{"compound": "amorphous InGaZnO4 quenched at 270 K/ps", "system": "Zn atom (bonded to 4 O; 2.56 Å from the defect) at interstitial H (charge -1; as H on metal; nearest metals Ga at 1.7 Å, Zn at 1.8 Å, Zn at 2.6 Å, In at 3.0 Å and Ga at 3.1 Å)", "method": "HSE06 on r2SCAN geometries", "remark": "such values missed their lab check; a learned potential made the glass; usually not the lowest form at this charge", "⁶⁷Zn quadrupole coupling constant (C_Q) [MHz]": 15.8}